- CdSnO3 (space group R32), +3% biaxial strain in the (0001) plane: r2SCAN meta-GGA wavenumber of the lowest-lying optical phonon at the Brillouin zone centre (negative if imaginary) 73.49 1/cm